DFT results

RuNbSb half-Heusler by DFT-r2SCAN => average volume per atom 19.5 Å^3/atom
SnPbSTe (R3m), (11-20) surface, 6.6 Å film by DFT-r2SCAN => ionization energy 4.51 eV